DFT results

monoclinic Cs2Te2S [P2_1] by DD-RSH-CAM with spin-orbit coupling -> computed excess of the smallest direct bandgap over the fundamental bandgap at the DD-RSH-CAM level 0.06 eV
rhombohedral Na3Au5S4 [R-3m], temperature: 300 by Boltzmann equation in PET-MAD, on a structure that the potential relaxed and DFT didn't -> coherence fraction κ_C/κ_L at 300 K (MLIP, BTE) 21.00 %, Γ_4ph/Γ_total of heat-carrying modes (300 K, BTE, ML potential) 17.0 %, phonon mean free path at 50% cumulative lattice thermal conductivity at 300 K (BTE, machine-learning potential) 9.1 nm, κ_lat (a axis, 300 K, MLIP-BTE) 0.71 W/(m K), MLIP-based phonon thermal conductivity in the b direction at 300 K from Boltzmann transport theory 0.71 W/(m K), c-axis lattice thermal conductivity at 300 K from the Boltzmann transport equation with a machine-learned potential 1.45 W/(m K)
NH4Ga4F12 [P3m1] by DFT-r2SCAN -> net magnetic moment μ 0.00 μB/atom
rhombohedral Ge2TeSe [R3m], temperature: 900, bands: hse06, carriers: electrons, doping: 19 by perturbation theory (r²SCAN) -> electronic relative permittivity ε_el provided to AMSET 29.6
rhombohedral K8Bi3Ta5O24 [R-3m] by DFT-HSE06 -> volume per atom 15.3 Å3/atom
cubic Ni3Ga4 [Ia-3d] by DFT-r2SCAN -> ΔH_f -0.41 eV per atom
Mg23Sb3N3 [P4mm], wavelength: 800, thickness: 10 by r²SCAN, from the optical spectrum -> Drude plasma frequency 4.01 eV
orthorhombic boron nitride [Amm2] by r²SCAN, quasi-harmonic to first order -> average linear CTE at 300 K (r2SCAN) 0.6 10⁻⁶/K, mean α_L (r²SCAN, 300–1000 K) 2.5 10⁻⁶/K, average Grüneisen parameter at 300 K (r2SCAN) 0.23, thermal pressure coefficient αK_T at 300 K calculated with r²SCAN 0.44 MPa/K [expt.: BN (phase not stated): linear thermal expansion coefficient = 4.68 10⁻⁶/K (ceramic, 291 to 1255 K)]